Calculated properties

Calculations on a neutral Cu vacancy (next to 4 Co, 6 Cu and 2 Pt) in Co2PtCu5 [Cmmm] (32-atom cell, from the pure elements) with GGA-PBEsol yield a formation energy of 1.46 eV.
Calculations on a neutral Ir-site vacancy in NiIr2La2 [C2/m] (30-atom cell, from the pure elements) with SevenNet-l3i5 (machine-learned potential) yield a formation energy of 1.83 eV.
With r2SCAN meta-GGA, we obtain for a neutral Sb vacancy (site 7 of 8) in Ga5Al3Sb8 [Cm] (48-atom cell, from the pure elements) (remark: doubtful) a formation energy of 3.33 eV.
With r2SCAN meta-GGA, we obtain for a neutral interstitial Li atom in ordered K3OCl0.5Br0.5 [Cmmm] (30-atom cell, from the pure elements) a formation energy of 0.60 eV.
Calculations on a neutral Sn-site vacancy (10-fold site) in Sn5NiY3 [P31m] (27-atom cell, from the pure elements) with r2SCAN meta-GGA (remark: doubtful: a reported test of magnetic order or of stability may not show what is said of it) yield a formation energy of 0.47 eV.
With vdW-DF-cx, we obtain for a neutral Ir-site vacancy (next to 2 In and 10 Ir) in InIr7 [Fm-3m] (32-atom cell, Ir-rich) (remark: doubtful: it includes the strain energy of another functional's geometry) a formation energy of 2.06 eV.
With GGA-PBEsol, we obtain for a neutral interstitial O atom in Ti5Te [Cmmm] (36-atom cell, Ti-rich) a formation energy of -5.43 eV.
With HSE06 hybrid DFT, we obtain for a neutral Ru-on-Ir antisite (site 3 of 3) in RuIr3 [C2/m] (32-atom cell, Ir-rich) (remark: doubtful: it includes the strain energy of another functional's geometry) a formation energy of 0.15 eV.